DFT results

Dy2(SO3)2(SO4)·2H2O [C2/c, #15] was studied in HSE06 (remark: 4f levels left out), where its calculated Eg^dir equals 6.88 eV.

YCu2O4 [C2/c, #15] was studied in r2SCAN, where its calculated Eg^dir equals 0.47 eV.

Tl2LaYS4 [P2/m, #10] was studied in HSE06, where its calculated Eg^dir equals 2.49 eV, its calculated band gap with SOC equals 2.09 eV and its calculated SOC-corrected minimum direct gap equals 2.48 eV.

Within HSE06, SrZn(OH)4·H2O [P-1, #2] is found to have a calculated Eg^dir of 5.56 eV and a calculated band gap with SOC of 5.55 eV.

Co3VSe2S2 [Cmm2, #35] was studied in HSE06, where its calculated Eg^dir equals 1.78 eV.

Within r2SCAN+rVV10, TlPuGeS3 [P21/m] is found to have a calculated Eg^dir of 0.64 eV and a calculated band gap with SOC of 0.38 eV.

Within HSE06, Sr2CoPdO6 [P-1, #2] is found to have a calculated Eg^dir of 1.33 eV.

Within HSE06, TlHF3 [C2/c, #15] is found to have a calculated Eg^dir of 2.71 eV, a calculated band gap with SOC of 2.66 eV and a calculated SOC-corrected minimum direct gap of 2.71 eV.

SrSbS3 [C2/m, #12] was studied in HSE06, where its calculated Eg^dir equals 1.03 eV, its calculated band gap with SOC equals 0.90 eV and its calculated SOC-corrected minimum direct gap equals 0.99 eV.

Fe2OF2 [C2/c] was studied in HSE06, where its calculated Eg^dir equals 2.80 eV.

Within HSE06, C10H10F6N2PPd [P-1] is found to have a calculated Eg^dir of 2.54 eV and a calculated band gap with SOC of 2.53 eV.

Within HSE06, barytocalcite BaCa(CO3)2 is found to have a calculated Eg^dir of 6.76 eV and a calculated band gap with SOC of 6.72 eV.

PbGaF5 [C2/c, #15] was studied in r2SCAN, where its calculated Eg^dir equals 5.41 eV and its calculated band gap with SOC equals 4.97 eV.

Within HSE06, Ti3BrCl7 [P1, #1] is found to have a calculated Eg^dir of 1.55 eV.

Within HSE06, InAlN2 [Pmc21] is found to have a calculated Eg^dir of 2.51 eV and a calculated band gap with SOC of 2.51 eV. Experiment gives Al0.5In0.5N (alloy, wurtzite, P63mc) an optical gap of 2.56 eV (film, sputtered on sapphire, degenerate n-type 10^20-10^21 cm-3, Burstein-Moss shifted).

Ba2CuWO6 [I4/mmm, #139] was studied in HSE06, where its calculated Eg^dir equals 3.81 eV and its calculated band gap with SOC equals 3.70 eV.

Within HSE06, Ca4PNSe [Cmcm, #63] is found to have a calculated Eg^dir of 1.97 eV and a calculated band gap with SOC of 1.68 eV.

Within HSE06, Li2ScCl5 [Cmcm, #63] is found to have a calculated Eg^dir of 5.01 eV and a calculated band gap with SOC of 4.86 eV.

MgRuNbO6 [P42nm, #102] was studied in HSE06, where its calculated Eg^dir equals 2.39 eV.

Within HSE06, InPSeS3 [P1, #1] is found to have a calculated Eg^dir of 3.26 eV and a calculated band gap with SOC of 3.09 eV.

Na2LaPuS4 [P2/m] was studied in HSE06, where its calculated Eg^dir equals 2.27 eV.

Within HSE06, RbCdRhF6 [Imma, #74] is found to have a calculated Eg^dir of 3.41 eV and a calculated band gap with SOC of 3.36 eV.

Within HSE06, Li2TcO3 [C2/c] is found to have a calculated Eg^dir of 3.14 eV.

Within r2SCAN, HfPN3 [C2/c, #15] is found to have a calculated Eg^dir of 3.18 eV and a calculated band gap with SOC of 2.74 eV.